Simulation summary

ScGaAl2N4 [Pm] (under +3% of biaxial strain in the (010) plane ({11-20} on the underlying hexagonal axes)) was studied in mBJ, where its calculated largest gap near EF equals 3.958 eV and its calculated HOMO-LUMO energy gap ΔEHL equals 3.958 eV.